rev-vdW-DF2 + harmonic transition-state theory run on outward diffusion of H at the Ir(111) surface, the most weakly bound atom of an adsorbed layer of 15.5 H atoms/nm² (9 per cell), with the others left on the surface, from its most stable site up to 2.15 Å deep to that on the surface, no tunneling (remark: not checked against measurements; a lower route may have been missed; rough, as the saddle is mainly a motion of other atoms; almost no barrier, so only a formal rate) finished: log10 k (k in s⁻¹) at 200 °C = 13.0, log10 k (k in s⁻¹) at 300 °C = 13.1, log10 k (k in s⁻¹) at 400 °C = 13.1
BEEF-vdW + harmonic transition-state theory on rescaled rev-vdW-DF2 geometries and vibrations run on Cl out-diffusion at Al-terminated RuAl(100), 1.4 Cl atoms/nm², from its most stable site 2.15 to 4.3 Å deep to that up to 2.15 Å deep (remark: not checked against measurements; the saddle leads to a state with a displaced host atom) finished: log10 k (k in s⁻¹) at 200 °C = 5.7, log10 k (k in s⁻¹) at 300 °C = 7.0, log10 k (k in s⁻¹) at 400 °C = 7.9
r2SCAN+rVV10 + harmonic transition-state theory on rescaled rev-vdW-DF2 geometries and vibrations run on near-surface diffusion of atomic O into the Rh(100) slab, the most weakly bound atom of an adsorbed layer of 10.4 O atoms/nm² (6 per cell), with the others left on the surface, from its most stable site up to 2.15 Å deep to that 2.15 to 4.3 Å deep (remark: not checked against measurements; the layer reconstructs the surface, and other reconstructions may be lower) finished: log10 k (k in s⁻¹) at 200 °C = -14.2, log10 k (k in s⁻¹) at 300 °C = -9.4, log10 k (k in s⁻¹) at 400 °C = -6.1
rev-vdW-DF2 + harmonic transition-state theory run on C in-diffusion at θ-CuAl2(001) (Al termination), 1.4 C atoms/nm², from its most stable site up to 2.15 Å deep to that 2.15 to 4.3 Å deep (remark: not checked against measurements) finished: log10 k (k in s⁻¹) at 200 °C = 8.1, log10 k (k in s⁻¹) at 300 °C = 9.0, log10 k (k in s⁻¹) at 400 °C = 9.6
r2SCAN+rVV10 + harmonic transition-state theory on rescaled rev-vdW-DF2 geometries and vibrations run on inward carbon diffusion at CoSi2(111) (Si-terminated), 2.0 C atoms/nm², from its most stable site on the surface to that up to 2.58 Å deep (remark: not checked against measurements; the thin clean slab is slightly more stable with its upper planes slid) finished: log10 k (k in s⁻¹) at 200 °C = 12.9, log10 k (k in s⁻¹) at 300 °C = 12.9, log10 k (k in s⁻¹) at 400 °C = 12.9
BEEF-vdW + harmonic transition-state theory on rescaled rev-vdW-DF2 geometries and vibrations run on H diffusion into the Ni/Si-terminated NiSi(111) surface, axes b < a < c, 1.3 H atoms/nm², from its most stable site up to 2.15 Å deep to that 2.15 to 4.3 Å deep, no tunneling (remark: not checked against measurements) finished: log10 k (k in s⁻¹) at 200 °C = 8.8, log10 k (k in s⁻¹) at 300 °C = 9.6, log10 k (k in s⁻¹) at 400 °C = 10.2
transition-state theory on ωB97M-V//PBE0-D3(BJ) with Lindemann falloff run on the gas-phase reaction SiI3OH → SiI2O + HI (remark: this method missed its lab check on main-group rates; the saddle lies below the separated products) finished: log10(k_uni/s⁻¹) at 300 °C, 100 Pa N2 buffer gas = -8.0
transition-state theory on r2SCAN+rVV10 run on SiBCN glass (H atomic fraction 8%, model stoichiometry Si28B24N54C8H10), reaction B-N + H2O → B-OH + H-N of one molecule with one B-N bond, at one 1.44 Å bond picked for a low product, with the attacked B bonded to 2 N and 1 C, and the leaving N to 1 H and 2 B at angles of 104° and 114° to the bond (remark: not checked against measurements; the glass is a bond-switching model; this glass's gap and easiest reactions may be those of defects; no tunnelling or back reaction) finished: log₁₀ of the elementary-step rate constant in s⁻¹ once the molecule has reached the bond, at 400 °C = 3.0, reaction rate per bond at 400 °C in equilibrium with a gas reservoir at 1 bar (log10 of the value in s⁻¹) = -3.9, log₁₀ of the elementary-step rate constant in s⁻¹ once the molecule has reached the bond, at 900 °C = 7.1, reaction rate per bond at 900 °C in equilibrium with a gas reservoir at 1 bar (log10 of the value in s⁻¹) = -0.1